DFT results

NiIn3 (space group P42/mnm), (100) surface, 10.1 Å film; DFT (r2SCAN); γ$_{surf}$: 0.8 J m⁻²
hexagonal Ca$_3$RhIn$_3$Ge$_2$ (space group P-62m, hexagonal), (10-10) slab, t$_{film}$ = 6.3 Å; DFT (r2SCAN); mean density of states in a window of roughly ±0.2 eV centred on E$_F$: 0.783 states/eV per atom
GeSi13 (space group R3m); DFT-PBEsol; formation energy from the elements: 0.0 eV per atom
monoclinic Sr$_2$ZnPAs (space group P2$_1$/m, monoclinic); r2SCAN+rVV10; directional harmonic mean hole mass ⟨1/m$_h$*⟩⁻¹: 0.219 m_0
KLiSO4 (space group P63), P substituting for O (2-fold site), 1 in 24; hybrid DFT (HSE06) (remark: doubtful: it includes the strain energy of another functional's geometry); ΔE$_{sub}$: 6.0 eV
Rh3Bi2S2 (space group I213), neutral H interstitial, 28-atom cell; r2SCAN+D3(BJ)-ATM (remark: doubtful: the cells may differ in a second way, such as a distortion that only some of them made, so their differences needn't come from the stated change); mean density of states in a window of roughly ±0.4 eV centred on E$_F$: 0.420 states/eV per atom
rhombohedral Y$_2$Sc$_2$GaN$_5$ (space group R-3m, rhombohedral), In replacing Sc ($\mathrm{In_{Sc}}$), 1/6 substitution; DFT (r2SCAN); unit-cell parameter a: 3.283 Å; c: 39.71 Å; mean dopant–neighbour distance over the 6 closest atoms: 2.336 Å; relative variation of the volume per atom: 0.772 %
TiSi2 (space group P3212), Pb substituting for Si, 1 in 18; DFT (r2SCAN); unit-cell parameter a: 4.768 Å; c: 6.628 Å; mean dopant–neighbour distance over the 10 closest atoms: 2.798 Å; relative variation of the volume per atom: 3.761 %
Cs4Pd2Te3Se (space group Pm); hybrid DFT (HSE06) (remark: doubtful: the cell and its end members may not have kept one structure); mixing enthalpy with respect to Pbam Cs$_2$PdTe$_2$ and Pbam Cs$_2$PdSe$_2$: 6.696 meV atom⁻¹
rhombohedral sodium manganese trichloride (space group R-3, rhombohedral); DFT-PBEsol; unit-cell parameter a: 6.523 Å; c: 18.50 Å; theoretical density: 2.694 g/cm3; mean NN distance: 2.534 Å; average distance from Na to its 6 nearest neighbors: 2.801 Å; vs expt.: a = 6.591, c = 18.627 Å (ilmenite type, single crystal, single-crystal X-ray diffraction), density 2.62 g/cm³ (ilmenite type, 293 K, immersion in toluene)
tetragonal Hf$_2$NbAl (space group P4/mmm, tetragonal), neutral Al monovacancy ($\mathrm{V_{Al}}$), vs. pure elements, 32 atoms/cell; PET-MAD-S 1.6 (machine-learned potential); defect formation enthalpy ΔH$_f$: 3.3 eV
trigonal mercury(II) bromide (space group P-3m1, trigonal), free-standing 2D crystal, number of layers: 2; rev-vdW-DF2; valence band maximum below the vacuum level: 7.1 eV
monoclinic MnCo$_4$Ni$_8$ (space group C2/m, monoclinic), (1 0 0) slab, t$_{film}$ = 7.8 Å; DFT (r2SCAN); net spin moment: 1.4 μB per atom
BaSrMgIn (space group F-43m), Zn substituting for Mg, 1 in 8; PET-OMat-S (machine-learned potential); ΔE$_{sub}$: -0.2 eV
monoclinic MoTlOI$_4$ (space group C2, monoclinic), free-standing 2D crystal, number of layers: 2; rVV10 (remark: not the ground state); cleaving energy: 0.4 J m⁻²
monoclinic PbN₃Br (space group P2₁/m, #11); DFT-PBEsol; computed electronic band gap: 2.7 eV